First-principles data

Compound, Case, Theory, Remark, aa component of the electronic dielectric tensor, ε_∞ along b, c-axis electronic dielectric constant
La/Al co-doped CaTiO3 perovskite (6 La replacing Ca and 6 Al replacing Ti per 8 f.u.), "one quasi-random cell, stress-free, space group Amm2, pseudocubic axes a ≤ b ≤ c", LDA, the same calculation in PBEsol on the r2SCAN+rVV10 structure missed its lab check, 5.00, 4.96, 4.96
NdInO3 with the perovskite structure, "space group Pnma, zero stress, pseudocubic axes with a ≤ b ≤ c", LDA, the same calculation in PBEsol on the r2SCAN+rVV10 structure missed its lab check, 4.65, 4.88, 4.88
anatase TiO2 with 1 Sc for Ti and 1 P for Ti in 8 formula units, "lowest arrangement found, stress-free, space group Cm, the ideal anatase cell's axes a ≤ b", PBEsol, the same calculation in PBEsol on the r2SCAN+rVV10 structure missed its lab check, 6.25, 5.78, 5.35
rutile TiO2 supercell (8 formula units) containing 1 oxygen vacancy and 2 Al substituting for Ti, "lowest-energy config. found, fully strained (101) epi film on SnO2, SG P1, ideal rutile a, b, c axes", LDA, the same calculation in PBEsol on the r2SCAN+rVV10 structure missed its lab check, 5.12, 5.19, 6.34
Sc/F co-doped CaTiO3 perovskite (1 Sc replacing Ti and 1 F replacing O per 8 f.u.), "zero-stress geometry in P1, lowest-energy atomic arrangement found, axes chosen so that a_pc ≤ b_pc ≤ c_pc", PBEsol, the same calculation in PBEsol on the r2SCAN+rVV10 structure missed its lab check, 5.78, 5.81, 5.55
perovskite-phase SrTiO3 with Zn occupying 1 of the Sr sites in 8 formula units, "stress-free, space group Amm2, pseudocubic axes a ≤ b ≤ c", LDA, the same calculation in PBEsol on the r2SCAN+rVV10 structure missed its lab check, 6.26, 5.89, 5.89
anatase-type TiO2 containing 2 interstitial H and 1 Ti-site Be for every 8 formula units, "most stable arrangement identified, P1 cell fully relaxed at 0 GPa, ideal anatase axis convention with a ≤ b", PBEsol, the same calculation in PBEsol on the r2SCAN+rVV10 structure missed its lab check, 6.37, 5.86, 5.58
KNbO3 with the perovskite structure, "epitaxial (001) film, 0% in-plane biaxial strain, R3m symmetry, axes a_pc ≤ b_pc", r2SCAN+rVV10, "not checked against measurements; from finite fields, so perhaps 2-3% low", 4.97, 4.97, 4.93
rutile TiO2 supercell (16 formula units) containing 1 oxygen vacancy and 2 Al substituting for Ti, "lowest-energy config. found, fully strained (101) epi film on RuO2, SG P1, ideal rutile a, b, c axes", LDA, the same calculation in PBEsol on the r2SCAN+rVV10 structure missed its lab check; the rutile cell can't hold a distortion that may lower it; for one orientation of the dopants, 6.42, 6.24, 7.71
"TiO2:Be,W (rutile, 1 Be_Ti + 1 W_Ti in 8 f.u.)", "lowest-energy arrangement identified, zero stress, space group P1, ideal rutile cell setting with a ≤ b", PBEsol, the same calculation in PBEsol on the r2SCAN+rVV10 structure missed its lab check; the rutile cell is partly reconstructed, 6.35, 6.38, 6.78
"anatase TiO2:Sb,N (2 Sb replacing Ti, 2 N replacing O, 8-formula-unit cell)", "lowest-energy config. found, stress = 0, s.g. Pmm2, ideal-anatase axes a ≤ b", PBEsol on r2SCAN+rVV10 geometries, this method missed its lab check, 6.80, 6.13, 6.42
perovskite SrHfO3 with 1 Y and 1 Ta both substituting for Hf per 8 formula units, "zero-stress geometry in P-1, lowest-energy atomic arrangement found, axes chosen so that a_pc ≤ b_pc ≤ c_pc", LDA, the same calculation in PBEsol on the r2SCAN+rVV10 structure missed its lab check, 4.46, 4.49, 4.50